Simulation summary

At the r2SCAN (on a learned potential's structures, which DFT didn't relax again where its forces were small, with any size correction from that potential's own relaxations) level, Si41C39 (P-4, #81) (ion: Li, by: interstitial, directions: 1) shows a migration energy E_m of Li_i along the easiest route of 1.78 eV.